Calculated properties

Within DFT-r2SCAN, rhombohedral EuCu5In (space group R-3m, rhombohedral) is found to have a density of states at the Fermi level of 0.45 per eV per atom. Within r2SCAN+rVV10, tetragonal La5PtTe4 (space group I4/mmm, tetragonal) is found to have a density of states at the Fermi level of 0.75 per eV per atom. Within r2SCAN+rVV10, In3Te (space group R-3m) is found to have a density of states at the Fermi level of 0.38 per eV per atom. Mg5PdPb (space group P4/mmm) was studied in DFT-r2SCAN, where its density of states at the Fermi level equals 0.25 per eV per atom. tetragonal Pd4AgZn15 (space group P4/mmm, tetragonal) was studied in DFT-r2SCAN, where its density of states at the Fermi level equals 0.24 per eV per atom. orthorhombic Mg3Rh2Pd (space group Cmmm, orthorhombic) was studied in DFT-r2SCAN, where its density of states at the Fermi level equals 0.38 per eV per atom. orthorhombic Ca2Pd2In (space group Cmmm, orthorhombic) was studied in DFT-r2SCAN, where its density of states at the Fermi level equals 0.43 per eV per atom. monoclinic WMnP (space group P2_1/m, monoclinic) was studied in DFT-r2SCAN, where its density of states at the Fermi level equals 0.61 per eV per atom.